Calculated properties

According to r²SCAN + one-dimensional multiphonon theory with HSE06 coupling, interstitial H complexed with Hf-site W (H_{i}–W_{Hf}) in monoclinic HfO2 (total magnetic moment 2 μB for q = -1 and 1 μB for q = -2, metastable configuration at q = -1) (remark: such values missed their lab check badly, and real capture can be far faster) has an electron-capture cross section of the -1 charge state at 300 K, direct multiphonon process of 2.7e-20 cm².
At the r²SCAN + one-dimensional multiphonon theory with HSE06 coupling level, S on C's site next to a vacancy of C in 4H-SiC in P63mc (on the hexagonal site of C and the quasi-cubic site of C, net spin 0 μB at charge +2 and 1 μB at charge +1) (remark: from an extrapolated curve; other routes probably dominate; such values missed their lab check badly, and real capture can be far faster) shows an electron-capture cross section of the +2 charge state at 300 K, direct multiphonon process of 6.1e-18 cm².
According to HISS + one-dimensional multiphonon theory with HSE06 coupling, Mg-site B (B_{Mg}) in MgO (N↑ − N↓ equivalent to 0 μB at q = +1 and 1 μB at q = 0) (remark: from an extrapolated curve; near or past the s-wave limit, so it only shows fast capture; such values missed their lab check badly, and real capture can be far faster) has an electron-capture cross section of the +1 charge state at 300 K, direct multiphonon process of 5.6e-13 cm².
At the r²SCAN + one-dimensional multiphonon theory with HSE06 coupling level, Y-site vanadium in cubic Y2O3 in Ia-3, no. 206 (Y site with O coordination number 6 and average bond distance 2.28 Å, supercell moment 0 μB for charge +2, 1 μB for charge +1) (remark: the host also self-traps holes; such values missed their lab check badly, and real capture can be far faster) shows a hole capture cross-section σp at 300 K via direct multiphonon emission, defect charge q = +1 before capture of 1.5e-20 cm².
According to HSE06 + one-dimensional multiphonon theory, interstitial H complexed with O-site F (H_{i}–F_{O}) in ZrHfO4 in Pc, no. 7 (on the O sublattice with 1 Hf and 2 Zr neighbours, average bond length 2.11 Å, total magnetization 1 μB for q = +1 and 0 μB for q = 0, in a metastable structure at q = +1) (remark: one charge is never the lowest (negative U); the host also self-traps holes; depends on where the coupling is taken; such values missed their lab check badly, and real capture can be far faster) has a hole capture cross-section σp at 300 K via direct multiphonon emission, defect charge q = 0 before capture of 4.6e-15 cm², a hole capture cross-section σp at 150 K via direct multiphonon emission, defect charge q = 0 before capture of 5.6e-15 cm², a hole capture cross-section σp at 450 K via direct multiphonon emission, defect charge q = 0 before capture of 4.3e-15 cm², a Cp (300 K, direct multiphonon capture, defect charge q = 0 before capture) of 3.4e-08 cm³/s and an activation energy of the hole capture cross section near 300 K for charge state 0 of 0.00 eV.
According to HSE06 + one-dimensional multiphonon theory, Ti-site vanadium in anatase TiO2 (N↑ − N↓ equivalent to 1 μB at q = 0 and 2 μB at q = -1) (remark: the host also self-traps holes; from an extrapolated curve; other routes probably dominate; depends on where the coupling is taken; such values missed their lab check badly, and real capture can be far faster) has a hole capture cross-section σp at 300 K via direct multiphonon emission, defect charge q = -1 before capture of 5e-23 cm², a hole capture cross-section σp at 150 K via direct multiphonon emission, defect charge q = -1 before capture of 2.3e-23 cm², a hole capture cross-section σp at 450 K via direct multiphonon emission, defect charge q = -1 before capture of 2.6e-22 cm², a Cp (300 K, direct multiphonon capture, defect charge q = -1 before capture) of 4.8e-16 cm³/s and an activation energy of the hole capture cross section near 300 K for charge state -1 of 0.07 eV.
At the r²SCAN + one-dimensional multiphonon theory with HSE06 coupling level, Ti-site Ir (Ir_{Ti}) in tetragonal TiSrO3 in I4/mcm, no. 140 (N↑ − N↓ equivalent to 2 μB at q = +1 and 1 μB at q = 0) (remark: the carrier changes its orbital on the way; depends on the cell's size; may include a distortion of the host itself; from an extrapolated curve; depends on where the coupling is taken; such values missed their lab check badly, and real capture can be far faster) shows a hole capture cross-section σp at 300 K via direct multiphonon emission, defect charge q = 0 before capture of 5e-17 cm².
At the HSE06 + one-dimensional multiphonon theory level, O-site C (C_{O}) in ZnO (total magnetic moment 1 μB for q = +3 and 0 μB for q = +2, metastable configuration at q = +3) (remark: one charge is never the lowest (negative U); the repulsion is overstated; such values missed their lab check badly, and real capture can be far faster) shows a hole capture cross-section σp at 300 K via direct multiphonon emission, defect charge q = +2 before capture of 2.1e-20 cm², a hole capture cross-section σp at 150 K via direct multiphonon emission, defect charge q = +2 before capture of 7.1e-22 cm², a hole capture cross-section σp at 450 K via direct multiphonon emission, defect charge q = +2 before capture of 9.3e-20 cm², a Cp (300 K, direct multiphonon capture, defect charge q = +2 before capture) of 1.9e-13 cm³/s and an activation energy of the hole capture cross section near 300 K for charge state +2 of 0.11 eV.
According to DD-r²SCAN + one-dimensional multiphonon theory with HSE06 coupling, interstitial N complexed with Bi on a lattice site (N_{i}–Bi_{Si}) in Si (N↑ − N↓ equivalent to 1 μB at q = +1 and 0 μB at q = 0) (remark: from an extrapolated curve; such values missed their lab check badly, and real capture can be far faster) has a hole capture cross-section σp at 300 K via direct multiphonon emission, defect charge q = 0 before capture of 1.4e-14 cm².
At the HSE06 + one-dimensional multiphonon theory level, a vacancy on the N sublattice complexed with N-site C (V_{N}–C_{N}) in β-Si3N4 in P6_3/m, no. 176 (at N sites with 3 Si neighbors (average 1.73 Å) and 3 Si neighbors (average 1.74 Å), spin moment 1 μB in the -1 charge state and 0 μB in the -2 charge state, with the -2 charge state in a metastable structure) (remark: the pair isn't bound at some charges; depends on where the coupling is taken; such values missed their lab check badly, and real capture can be far faster) shows an electron-capture cross section of the -1 charge state at 300 K, direct multiphonon process of 1.6e-19 cm², an electron-capture cross section of the -1 charge state at 150 K, direct multiphonon process of 1.4e-20 cm², an electron-capture cross section of the -1 charge state at 450 K, direct multiphonon process of 6.5e-19 cm², an electron trapping coefficient at 300 K via direct multiphonon emission, trap charge state -1 prior to capture of 2.2e-12 cm³/s and an activation energy of the electron capture cross-section near 300 K, charge state -1 of 0.09 eV.
According to HISS + one-dimensional multiphonon theory with HSE06 coupling, Bi on Zr's site in monoclinic ZrO2 in P21/c (net spin 0 μB at charge +1 and 1 μB at charge 0) (remark: one charge is never the lowest (negative U); the host also self-traps holes; other routes probably dominate; depends on where the coupling is taken; such values missed their lab check badly, and real capture can be far faster) has a hole capture cross-section σp at 300 K via direct multiphonon emission, defect charge q = 0 before capture of 8.8e-22 cm².
At the DD-r²SCAN + one-dimensional multiphonon theory with HSE06 coupling level, Zn on Sn's site in rutile SnO2 in P42/mnm (net spin 1 μB at charge -1 and 0 μB at charge -2) (remark: the carrier changes its orbital on the way; other routes probably dominate; depends on where the coupling is taken; such values missed their lab check badly, and real capture can be far faster) shows an electron-capture cross section of the -1 charge state at 300 K, direct multiphonon process of 4.8e-22 cm².
According to HISS + one-dimensional multiphonon theory with HSE06 coupling, Al on Si's site next to Sn on Si's site in α-quartz SiO2 in P3221 (net spin 1 μB at charge 0 and 0 μB at charge -1) (remark: the pair isn't bound at some charges; from an extrapolated curve; near or past the s-wave limit, so it only shows fast capture; depends on where the coupling is taken; such values missed their lab check badly, and real capture can be far faster) has a hole capture cross-section σp at 300 K via direct multiphonon emission, defect charge q = -1 before capture of 1.3e-13 cm².
At the HSE06 + one-dimensional multiphonon theory level, a vacancy on the Al sublattice complexed with N-site C (V_{Al}–C_{N}) in AlN (N↑ − N↓ equivalent to 0 μB at q = +2 and 1 μB at q = +1) (remark: it has rearranged away from the named sites; the same atoms are lower as another defect; one charge is never the lowest (negative U); an unsure charge correction; such values missed their lab check badly, and real capture can be far faster) shows a hole capture cross-section σp at 300 K via direct multiphonon emission, defect charge q = +1 before capture of 1.5e-23 cm², a hole capture cross-section σp at 150 K via direct multiphonon emission, defect charge q = +1 before capture of 1.2e-24 cm², a hole capture cross-section σp at 450 K via direct multiphonon emission, defect charge q = +1 before capture of 9.3e-23 cm², a Cp (300 K, direct multiphonon capture, defect charge q = +1 before capture) of 1.4e-16 cm³/s and an activation energy of the hole capture cross section near 300 K for charge state +1 of 0.10 eV.
At the HSE06 + one-dimensional multiphonon theory level, La-site Ge (Ge_{La}) in hexagonal La2O3 (N↑ − N↓ equivalent to 0 μB at q = +1 and 1 μB at q = 0) (remark: one charge is never the lowest (negative U); from an extrapolated curve; other routes probably dominate; such values missed their lab check badly, and real capture can be far faster) shows an electron-capture cross section of the +1 charge state at 300 K, direct multiphonon process of 4.6e-16 cm², an electron-capture cross section of the +1 charge state at 150 K, direct multiphonon process of 7.3e-16 cm², an electron-capture cross section of the +1 charge state at 450 K, direct multiphonon process of 3.4e-16 cm², an electron trapping coefficient at 300 K via direct multiphonon emission, trap charge state +1 prior to capture of 5.3e-09 cm³/s and an activation energy of the electron capture cross-section near 300 K, charge state +1 of -0.02 eV.
According to HISS + one-dimensional multiphonon theory with HSE06 coupling, Mo on Cd's site in zinc-blende CdTe in F-43m (net spin 2 μB at charge +2 and 3 μB at charge +1) (remark: such values missed their lab check badly, and real capture can be far faster) has a hole capture cross-section σp at 300 K via direct multiphonon emission, defect charge q = +1 before capture of 4.4e-16 cm².
According to HSE06 + one-dimensional multiphonon theory, interstitial P in zinc-blende GaP in F-43m (net spin 0 μB at charge +1 and 1 μB at charge 0, in a metastable form at charge +1) (remark: such values missed their lab check badly, and real capture can be far faster) has a hole capture cross-section σp at 300 K via direct multiphonon emission, defect charge q = 0 before capture of 3e-16 cm², a hole capture cross-section σp at 150 K via direct multiphonon emission, defect charge q = 0 before capture of 1.5e-16 cm², a hole capture cross-section σp at 450 K via direct multiphonon emission, defect charge q = 0 before capture of 4.1e-16 cm², a Cp (300 K, direct multiphonon capture, defect charge q = 0 before capture) of 4.2e-09 cm³/s and an activation energy of the hole capture cross section near 300 K for charge state 0 of 0.02 eV.
According to DD-r²SCAN + one-dimensional multiphonon theory with HSE06 coupling, Al on Ga's site next to a vacancy of N in wurtzite GaN in P63mc (net spin 1 μB at charge +2 and 0 μB at charge +1) (remark: one charge is never the lowest (negative U); the pair isn't bound at some charges; such values missed their lab check badly, and real capture can be far faster) has a hole capture cross-section σp at 300 K via direct multiphonon emission, defect charge q = +1 before capture of 4e-19 cm².
According to r²SCAN + one-dimensional multiphonon theory with HSE06 coupling, a vacancy on the Zn sublattice complexed with Ga-site Sn (V_{Zn}–Sn_{Ga}) in ZnGaInO4 in P2/m, no. 10 (cation-ordered structure, total magnetic moment 1 μB for q = +2 and 0 μB for q = +1) (remark: one charge is never the lowest (negative U); from an extrapolated curve; such values missed their lab check badly, and real capture can be far faster) has a hole capture cross-section σp at 300 K via direct multiphonon emission, defect charge q = +1 before capture of 2.4e-22 cm².